First-principles data

| Compound | Space group | expt. | Theory | Remark | Result |
|---|---|---|---|---|---|
| Cs2Rb2HgO2 | P3m1 | - | r2SCAN | - | formation energy -0.91 eV/atom |
| Ga4AlGeSb4 | I-4 | - | r2SCAN | - | average volume per atom 27.7 Å3/atom |
| (NO)(BrF6) | R3 | - | HSE06 | - | computed smallest valence-to-conduction band separation at the same k-point 3.45 eV |
| CsTa(BO3)2 | R-3m | - | r2SCAN | - | computed smallest valence-to-conduction band separation at the same k-point 3.41 eV |
| CaZnGeO4 | I-4 | - | r2SCAN | - | calculated density 3.86 g/cc; E_coh per atom 4.88 eV/atom |
| alpha-NbO2 | I41/a | electronic permittivity 7.4 (low-temperature tetragonal, along c, 298 K, IR reflectance oscillator fit) | r2SCAN | - | optical permittivity ε_opt 9.74; frequency of the lowest-lying optical mode 72 cm-1; maximum phonon frequency ω_max at Γ (with NAC) 777 cm-1; maximum principal value of the niobium Born effective charge tensor 7.85 e; largest principal refractive index 3.13 |
| Bi2Te2S | R-3m | - | HSE06+D3 | - | magnetization M 0.00 μ_B/atom |
| FeIn2GaSe4 | P1 | - | HSE06 | - | computed smallest valence-to-conduction band separation at the same k-point 1.15 eV |
| BaSeS | Cc | - | r2SCAN+rVV10 | - | average volume per atom 31.1 Å3/atom |
| Y2Ru2I | P6_3/mmc | - | r2SCAN+rVV10 | the magnetic order is undecided | largest atomic magnetic moment 0.61 μ_B; magnetisation μ0M 0.11 T; absolute spin polarisation at the Fermi level 13 %; energy of the lowest non-ferromagnetic order relative to the ferromagnetic state 0.0 meV per magnetic atom |
| Heusler Ru2NbGa | - | - | r2SCAN | - | formation energy -0.59 eV/atom |
| K2CuAlH6 | Fm-3m | - | r2SCAN | - | magnetization M 0.00 μ_B/atom |
| LiBiO2 | P2/c | - | r2SCAN | - | largest principal effective mass of holes 4.01 m₀; splitting between the top two valence bands at the VBM 0.13 eV; closest approach in energy of the next band to the lowest conduction band in the vicinity of the CBM 0.01 eV; minimum splitting between the top two valence bands near the VBM 0.00 eV |
| hexagonal Ni3Sn | - | - | phonons alone in r2SCAN, at 300 K | - | r2SCAN electron mean free path at 300 K 12.5 nm |
| Cs2(NO3)F | Cm | - | r2SCAN | - | average volume per atom 22.2 Å3/atom |
| baddeleyite-type NbON | P21/c | - | an independent-particle absorption spectrum (r2SCAN, shifted to HSE06's gap) | - | optical anisotropy Δn (589 nm) 0.273; real refractive index (589 nm) 3.11; computed blueshift of the optical absorption onset from the electronic band gap 0.27 eV |
| Sc2O | I41/amd | - | r2SCAN | - | formation energy -2.13 eV/atom |
| Bi4MgNb2O12 | I4/mmm | - | r2SCAN | - | formation energy -1.99 eV/atom |
| Hg(OH)F | Pmn21 | - | r2SCAN | - | ion-clamped dielectric constant (r²SCAN) 4.18 |
| Li2CuAl | F-43m | - | PBEsol | - | ωln 22.5 meV; clean-limit London penetration depth 29 nm; clean-limit coherence length 9967 nm; λ⟨ω²⟩ 304 meV² |
| Li2CaSiO4 (lithium calcium orthosilicate) | I-42m | - | r2SCAN+rVV10 | - | ηQ(Li) 0.00; ⁷Li QCC 0.286 MHz |
| Na3TcO2N2 | Fmm2 | - | an optimally tuned hybrid with spin-orbit coupling | - | computed band-gap energy 4.64 eV |
| Tl2HgGeSe4 | I-42m | - | r2SCAN+rVV10 | - | lowest Γ-point optical vibrational wavenumber 27 cm-1; maximum phonon frequency ω_max at Γ (with NAC) 281 cm-1 |
| Zr6TcPb2 | P-62m | - | r2SCAN | - | magnetization M 0.00 μ_B/atom |